Simulation summary

Q: What does r2SCAN+rVV10 give for Cu$_2$ZnSiTe$_2$Se$_2$ (space group C2)?
A: The bulk modulus is 66 GPa.

Task: estimate the r2SCAN result for CaHfO$_3$ (space group R-3).
Answer: bulk modulus 142 GPa

Task: estimate the r2SCAN result for ZrCu5B2 (space group Immm).
Answer: bulk modulus 187 GPa

Q: What does r2SCAN+rVV10 give for BaCa$_2$(AsO$_4$)$_2$ (space group R-3)?
A: The bulk modulus is 94 GPa.

Task: estimate the r2SCAN+rVV10 result for Y$_3$SiS$_2$ (space group Immm).
Answer: bulk modulus 87 GPa

Q: What does r2SCAN give for UZrC$_2$ (space group R-3m)?
A: The bulk modulus is 167 GPa.

Q: What does r2SCAN give for Sc11Ge10 (space group I4/mmm)?
A: The bulk modulus is 92 GPa.

Task: estimate the PBEsol result for GaTi4N3 (space group P63/mmc).
Answer: bulk modulus 218 GPa